formula & space group & method & mean atoms-in-molecules (AIM) charge on Ba [e] & mean atoms-in-molecules (AIM) charge on Zr [e] & mean atoms-in-molecules (AIM) charge on Ti [e] & mean atoms-in-molecules (AIM) charge on O [e] \\
\hline
Ba4Zr3TiO12 & I4mm & r2SCAN & 1.58 & 2.63 & 2.35 & -1.38 \\